Formula  Symmetry  System  Functional  Result
orthorhombic MgTi4N5  Immm  -  DFT (PBEsol)  density of states within about 0.2 eV of the Fermi level 0.313 states/eV per atom; shear modulus (Hill average) 199.8 GPa; Young's modulus (Hill average) 480.5 GPa; Poisson's ratio (Hill average) 0.202; longitudinal speed of sound in a polycrystal 10.28 km/s; transverse speed of sound in a polycrystal 6.278 km/s
tetragonal Ga3Al2As2Sb3  I-4m2  (100) surface plane, 6.3 Å slab  hybrid DFT (HSE06)  mean distance to the nearest neighbour 2.540 Å; shortest distance between two atoms 2.448 Å